Computed values

* Ti3NbC4 [R-3m, rhombohedral]: HSE06 volume 10 Å³/atom
* TiRh7 [Fm-3m, cubic], +1% biaxial strain parallel to (001): GFN1-xTB (tight binding) volume 14 Å³/atom
* ordered Ga0.5Al0.5BSb2 [Cm, monoclinic]: AM05 volume 23 Å³/atom
* La2NiCu [Amm2, orthorhombic]: HSE06 volume 25 Å³/atom
* Nb5In [P4/mmm, tetragonal], +1.2% biaxial strain parallel to (001): r2SCAN volume 19 Å³/atom
* ordered In0.2Ga0.8P [R3m, rhombohedral]: LDA volume 21 Å³/atom
* Sc2O [P63mc, hexagonal]: MACE-MPA-0 (machine-learned potential) volume 16 Å³/atom
* ordered Mg0.5Cd0.5Pd [Fm-3m, cubic]: r2SCAN+D3(BJ)-ATM volume 16 Å³/atom